First-principles data

Crystal	Symmetry	Theory	Remark	Formation energy [eV per atom]	measured
Pb6SSe2Te3	C2/m	PBE	doubtful: it includes the strain energy of another functional's geometry	-0.5	-
ordered GeS0.5Te0.5	P4/mmm	PBEsol	doubtful: it includes the strain energy of another functional's geometry	-0.1	-
ordered Ge0.5Sn0.5O2	Cmmm	PBEsol	-	-1.7	-
ordered Cd0.5Zn0.5S	P-4m2	PET-OMat-S (machine-learned potential)	-	-0.7	-
RbLiSe	F-43m	PBE+D3(BJ)	doubtful: it includes the strain energy of another functional's geometry	-0.9	-
RuCuAl4	P4/mmm	PBE	-	-0.3	-
ThAsTe	P4/nmm	r2SCAN	-	-1.4	-
ordered Ba0.5Sr0.5TiO3	P4mm	PBE	-	-3.1	-
WC-type MoN	P-6m2	LDA	-	-1.0	MoN (phase not stated): formation enthalpy -17 kcal/mol
ThSbTe	P4/nmm	PBEsol	-	-1.1	-
NbSiCSn	P3m1	r2SCAN	-	0.7	-
Ta2Nb2WC5	Imm2	PBE	-	-0.5	-
GaAlN2	P-6m2	PBE	-	-0.8	-
Ba3Pb2	P43212	PET-OMAD-S (machine-learned potential)	-	-0.6	-
BaZrGa2Pb2	Amm2	PBE	-	-0.2	-
NbMo2ReS8	P3m1	PBE+D3(BJ)	-	-0.9	-